CuHg3O4 in C2/c | r2SCAN+U | mass density 10.52 g cm⁻³ | energy above the convex hull of competing phases 59 meV/atom
W₅Ge₃ in I4/mcm, No. 140 | PBEsol | net magnetization 0.00 μB per atom